DFT results

At the r²SCAN+rVV10 level, a free-standing (111) film of 6 cation layers cut from monoclinic (P21/c) ZrO2 (bare, doped with 1 Si for Zr per 49 Å² cell, dopants in the second cation layer) (remark: this method missed its lab check) shows a Si segregation energy relative to the slab centre (negative if favourable) of -0.578 eV per Si.